Computed values

Formula; Case; Method; Remark; Result
gaseous IrCl3Br⁺; cation of: bromotrichloroiridium; ωB97M-V//ωB97X-D3(BJ); -; lowest-energy spin multiplicity 1
gaseous O2CH⁺; rearranged, cation of: the neutral radical of the formato ligand; ωB97M-V//ωB97X-D3(BJ); -; lowest-energy spin multiplicity 1
gaseous SnCl2(NH2)⁺; cation of: amidodichlorotin; ωB97M-V//ωB97X-D3(BJ); -; lowest-energy spin multiplicity 1
gaseous Ti(OtBu); name: (tert-butoxo)titanium; ωB97M-V//ωB97X-D3(BJ); a ground state's spin is unsure; lowest-energy spin multiplicity 2
gaseous CrBr⁻; anion of: chromium monobromide; ωB97M-V//ωB97X-D3(BJ); a ground state's spin is unsure; lowest-energy spin multiplicity 7
gaseous Si(NEt2)⁻; anion of: (diethylamido)silicon; ωB97M-V//ωB97X-D3(BJ); "a ground state's spin is unsure; more diffuse functions might bind the anion more"; lowest-energy spin multiplicity 3
gaseous Co(tmeda)ClI; tmeda: tetramethylethylenediamine; ωB97M-V//ωB97X-D3(BJ); -; 2S+1 (ground state) 4
gaseous MoSF⁻; anion of: fluorosulfidomolybdenum; ωB97M-V//ωB97X-D3(BJ); a ground state's spin is unsure; lowest-energy spin multiplicity 5